First-principles data

IrAl (space group Pm-3m), free-standing 0.42 nm thick (110) film, 2 atomic layers
functional: r²SCAN
relaxed interlayer distance between layers 1 and 2 from the top: 2.091 Å

C adatom layer on RhAl(110) terminated by both Al and Rh atoms, 1.01 nm² cell
functional: r2SCAN+rVV10//rev-vdW-DF2
remark: not checked against measurements
E_form per adsorbate (mean, 1.0 nm⁻², reference states CH4(g), H2(g)): 3.01 eV
E_form per adsorbate (mean, 4.0 nm⁻², reference states CH4(g), H2(g)): 3.10 eV
E_form per adsorbate (mean, 5.9 nm⁻², reference states CH4(g), H2(g)): 3.39 eV

gas-phase reaction BBr3(OH2) → BBr3 + H2O
functional: ωB97M(2)//PBE0-D3(BJ)
remark: this method missed its lab check
bond dissociation enthalpy (BDE) at 298 K: 29.7 kJ/mol

tetragonal P42/nmc ZrO2 with Ta substituting 3.12% of the cation sites and N substituting 1.56% of the anion sites, stress-free, one quasi-random Zr31TaO63N cell
functional: LDA
remark: not checked against measurements
short lattice constant of the pseudocubic cell: 5.031 Å
intermediate axis length of the pseudocubic unit cell: 5.031 Å
longest cell edge in the pseudocubic setting: 5.110 Å

AlH2 on Mo(110)
functional: optB88-vdW//rev-vdW-DF2
remark: the same calculation in rev-vdW-DF2 missed its lab check; some starts fell apart, so it may be short-lived
formation energy relative to Al(s) and H2(g): -1.42 eV

P in place of Si at the (011) twin boundary in C54-phase TiSi2, 0.88 solute atoms per nm², with a the shortest axis and c the longest
functional: LAK + Landauer transport
remark: the same calculation in r2SCAN missed its lab check on pure metals' clean boundaries; the solute hardly binds there; the solute's site lies off the boundary plane; may not be converged
excess specific resistance relative to the clean boundary: 0.023 fΩ m²
specific resistance: 0.837 fΩ m²
mean electron reflectivity: 34.0 %
conductance per area from the Landauer formula: 0.4062 ×10¹⁵ S/m²

the gas-phase ion-pair formation e⁻ + SnCpMe3 → SnCpMe2⁺ + CH3⁻ + e⁻
functional: r2SCAN-D4//ωB97X-D3(BJ)
remark: not checked against measurements
thermochemical threshold at 0 K: 8.67 eV

reaction cyclo[C(CH2CH3)CH(O)CHCHCHCH]* → PhEt* + O* on Ru(10-15), PhEt: ethylbenzene
functional: harmonic transition-state theory on optB88-vdW//rev-vdW-DF2
remark: the same calculation in rev-vdW-DF2 missed its lab check on barriers
base-10 logarithm of the forward reaction rate constant in s⁻¹ at 200 °C: 11.9
base-10 logarithm of the forward reaction rate constant in s⁻¹ at 300 °C: 12.2
base-10 logarithm of the forward reaction rate constant in s⁻¹ at 400 °C: 12.4
log10 of the reverse reaction rate per site in s⁻¹ at unit coverages and 300 °C: -1.9

six-coordinated surface site of GaF3(01-12), reaction Ga(CH3)* + 2 F* → Ga vacancy + GaF2(CH3)(g) at a top Ga atom (originally bonded to 6 F), 2.01 nm² cell
functional: rev-vdW-DF2//r2SCAN+rVV10
remark: not checked against measurements; a state may be metastable
energy to desorb the etch product: 3.42 eV

pair of neutral Na and Br atoms in vacuum, lowest electronic state found, relative to the separate atoms
functional: scalar-relativistic Hartree-Fock
remark: not checked against measurements
pair potential V(r) at r = 1.8 Å: 1.437 eV
pair potential V(r) at r = 2 Å: -1.118 eV

gaseous ReF2⁺, cation of: rhenium difluoride
functional: ωB97M-V//ωB97X-D3(BJ)
multiplicity of the electronic ground state: 5

the Σ7 (0001) twist grain boundary in hcp Re
functional: r²SCAN
radius of the largest empty sphere, measured to the nearest atom center: 1.99 Å

CHF3 on unpassivated CoSi2(111), Si-Co-Si trilayer-terminated, coverage 0.91 per nm², intact
functional: r2SCAN+rVV10
E_def(surface): 0.00 eV
deformation energy of the adsorbate: 0.00 eV
interaction energy (E_int) of the distorted fragments, adsorbate and surface: -0.19 eV
nonlocal correlation contribution to the adsorption energy (dispersion): -0.13 eV
zero-point energy change upon adsorption (ΔZPE): 0.01 eV
maximum adsorbate vibrational wavenumber (harmonic approximation): 3094 cm-1

5-layer stack of MoS2 in AbA BcB AbA BcB CbC stacking, sites lettered from the bottom, anions in capitals
functional: r2SCAN+rVV10
remark: not checked against measurements
interlayer binding energy Eb per interface: 22.19 meV Å⁻²
electrostatic potential offset between vacuum plateaus (top minus bottom): -55.6 mV
out-of-plane 2D polarization (positive upward): -0.492 pC/m

gas-phase dissociation SiMe3(SH) → SiMe3 + SH
functional: B2GP-PLYP-D3(BJ)//ωB97X-D3(BJ)
remark: not checked against measurements
ΔE_diss(0 K): 3.98 eV

otherwise H-covered Si(001)-2×1, with its top layer of Ge, band of the wag of BH2 bonded to two Ge (one mode per cell) at the reacting site after the step B2H6(g) → BH3* + BH3(g) (at the two atoms of one dimer (bare Ge and bare Ge)), 2.4 nm² cell
functional: PBEsol
remark: not checked against measurements; the product may have lower forms; rough, from few k-points
IR band intensity per simulation cell (sum over both field directions parallel to the surface): 22 km/mol

BuSH adsorbed on amorphous HfO2 with 6.7 OH per nm², coverage 0.84 per nm², intact
functional: HSE06-D3//r2SCAN+rVV10
remark: not checked against measurements; one small patch, and a learned potential made the glass
ΔE_ads (negative means binding): -1.24 eV

gas-phase reaction SiH3(SMe) → SiH3 + SMe
functional: r2SCAN-D4//PBE0-D3(BJ)
remark: not checked against measurements
bond dissociation enthalpy (BDE) at 298 K: 330.7 kJ/mol

gaseous GaH(OMe)⁻, anion of: hydrido(methoxo)gallium
functional: ωB97M-V//ωB97X-D3(BJ)
multiplicity of the electronic ground state: 1

reaction Ir(MeCp)(chd)* + O* → Ir(cyclo[C(CH2)CHCHCHCH])(chd)* + OH* on Ir(111), chd: 1,3-cyclohexadiene
functional: r2SCAN+rVV10//rev-vdW-DF2
remark: this method puts whole depositions too far uphill
reaction energy relative to isolated adsorbed species, without coadsorbate interactions: -2.81 eV

corundum (Al2O3), Cd_Al, net spin 1 μB at charge 0 and 0 μB at charge -1
functional: HSE06
remark: such energies were too low in their lab check
vertical optical emission energy, conduction band to defect, charge 0 before capture: 5.90 eV
E_opt (vertical), electron photoionization to the conduction band from charge -1: 7.64 eV
photon energy of vertical emission on hole capture at charge -1, if radiative: 0.47 eV
E_opt (vertical), hole photoionization to the valence band from charge 0: 2.22 eV

Al (space group Fm-3m), W migration by the vacancy mechanism, path: the lowest for long-range travel, on Al's site, paired with a vacancy of Al
functional: PBEsol
remark: this method missed its lab check
migration volume ΔVm = ∂Em/∂P: 3.2 Å3
lowest slope of migration energy vs. tensile biaxial strain in the (111) plane among hop orientations: -51 meV/%
rate of change of the diffusion barrier with equibiaxial tensile strain in the (111) plane, highest value over orientations: 14 meV/%
lowest (signed) strain coefficient of the migration energy among orientations, under uniaxial tension along [100]: -84 meV/%
maximum strain derivative of the migration barrier over orientations, uniaxial stress along [100] (tensile strain positive): 34 meV/%

aqueous half-reaction [RuF4(H2O)2]⁻ + e⁻ ⇌ [RuF4(H2O)2]²⁻
functional: LC-ωPBE-D3(BJ)/SMD//B3LYP-D4 with no outer waters and a literature proton hydration energy
remark: the same calculation in ωB97M-V/SMD missed its lab check; the method's mean absolute error on like measurements is 0.44 V
standard redox potential (vs. SHE): -1.50 V

Si0.5Ge0.5(100)-(2×1), with one H on each dimer atom, reaction Ge-H* + Ru(tmm)(CO)3 → Ge-Ru(CO)3(tmm·H)* (Ru(tmm)(CO)3 = tricarbonyl(trimethylenemethane)ruthenium), 1.22 nm² cell
functional: ωB97M-V//r2SCAN+rVV10
remark: not checked against measurements; one random arrangement of the alloy
ΔE_rxn (separated reactants → adsorbed products): -1.23 eV